compound  system  method  remark  min. nonbonded d(Hf···H), Hf in adsorbate, H in surface [Å]  largest Hf-C bond length change, adsorbed minus free molecule [Å]  largest Hf-Cl bond length change, adsorbed minus free molecule [Å]  largest adsorption-induced change in C-C bond length [Å]
HfCp2Cl2 adsorbed on Si0.5Ge0.5(100)-(2×1), with one H on each dimer atom  coverage 0.82 per nm², intact  r2SCAN+rVV10  one random arrangement of the alloy  3.27  0.028  0.015  0.013